Within DFT-HSE06, ScN (P63mc) (on the lattice of InN) is found to have a theoretical smallest direct gap of 4.135 eV. As measured, unstrained ScN (rock-salt, Fm-3m) has a smallest direct gap of 2.1 eV.

CdTiN2 (R-3m) (+1.6% biaxial strain in the (0001) plane) was studied in DFT-PBEsol, where its volume equals 11.4 Å³/atom.

HgSbNI₂ (Amm2, No. 38) was studied in PBE0@PBE, where its theoretical band gap equals 2.78 eV.

Within PET-OMAD-S (machine-learned potential), MgSnSSe (R3m) is found to have a bulk modulus of 61 GPa.

TaZrCN (R3m, No. 160) was studied in DFT-PBE, where its density of states within about 0.2 eV of the Fermi level equals 0.306 states/eV per atom and its mean Fermi velocity equals 7.377 10⁵ m/s.

A sheet of LaYTe6 (+0.75% biaxial strain in its plane) was studied in DFT-PBEsol, where its density of states within about 0.2 eV of the Fermi level equals 0.259 states/eV per atom, its energy relative to the unstrained cell equals 1.651 meV/atom and its mean in-plane stress, positive in tension equals 1.390 N/m.

GaTlSb₂ (P4/mmm, No. 123) was studied in PET-OMat-S (machine-learned potential) (remark: doubtful: it relaxed to a cell whose proportions differ from the given one's by over 8%), where its lowest optical phonon at the zone centre (negative if imaginary) equals -68.75 cm⁻¹.

Within PBEsol+D3(BJ), CaBe2CS (P3m1) is found to have a theoretical smallest direct gap of 2.043 eV.